DFT results

Calculations on Ga5AlN6 in Cm, monoclinic with HSE06@PBE yield a theoretical Eg^dir of 3.561 eV.
With GGA-PBE, we obtain for CsTlCl2 in P-3m1, trigonal (in the unit cell of CsTlBr2) a relative permittivity εr (electronic contribution, averaged over directions) of 2.796, a static refractive index n(0) averaged over directions of 1.672 and a signed birefringence (nε − nω) of 0.006.
Calculations on Hf2SnO6 in P-3m1, trigonal (at 10 GPa) with PET-MAD-S 1.6+D3(BJ) (machine-learned potential) yield a cell volume per atom of 10.3 Å³ per atom.
With HSE06@PBE, we obtain for ordered ZnSn0.5Ge0.5O3 in R3, rhombohedral ((0001) in-plane biaxial strain of +1.6%, no out-of-plane cell relaxation) a theoretical band gap Eg of 2.91 eV.
With HSE06@PBE, we obtain for vacancy-ordered double perovskite cesium hexachloroplumbate(IV) a theoretical Eg^dir of 2.546 eV.
Calculations on Al3NPAs in P3m1, trigonal ((0001) in-plane biaxial strain of +2%, no out-of-plane cell relaxation) with DFT-LDA yield an E_strain of 9.122 meV per atom and an average in-plane stress (tensile positive) of 4.098 GPa.
With PET-OMat-S (machine-learned potential), we obtain for GaBP2 in P3m1 (+0.8% biaxial strain in the (0001) plane) an E_strain of 1.395 meV per atom and an average in-plane stress (tensile positive) of 1.711 GPa.
Calculations on SrPbTiSnO6 in Pmm2 with MACE-MPA-0 (machine-learned potential) yield a cell volume per atom of 13.4 Å³ per atom.
With GGA-PBE, we obtain for Ta2VSi6 in C222 (+3% biaxial strain in the (001) plane) an a-axis length of 4.858 Å, a lattice parameter b of 8.524 Å, a lattice parameter c of 6.466 Å, a mass density of 7.210 g/cm^3, an average nearest-neighbor distance ⟨dNN⟩ of 2.543 Å and a distance from silicon to the closest atom in its first coordination shell of 2.521 Å.
Calculations on NbPtP2F2 in P3m1, trigonal (at 1.5 GPa) with rev-vdW-DF2 yield a density of states within about 0.2 eV of the Fermi energy of 0.508 states/eV per atom.
With GGA-PBEsol, we obtain for iron digermanide in Fmmm, orthorhombic (strained +4.5% in shear between [100] and [001]) an average nearest-neighbor distance ⟨dNN⟩ of 2.472 Å, a distance from germanium to the closest atom in its first coordination shell of 2.472 Å and a longest center-to-vertex distance in the Ge coordination polyhedron of 3.118 Å.
Calculations on K2SeBr6 in Fm-3m (-1% uniaxial strain along [111]) with r²SCAN yield an a-axis length of 10.47 Å, a mass density of 3.681 g/cm^3, an average nearest-neighbor distance ⟨dNN⟩ of 2.823 Å, a distance from bromine to the closest atom in its first coordination shell of 2.577 Å, a longest center-to-vertex distance in the Br coordination polyhedron of 2.577 Å and a strain averaged over the two transverse directions of 0.230 %. In the lab, unstrained K2SeBr6 (K2PtCl6 type (J1_1), Fm-3m) shows a = 10.38 Å.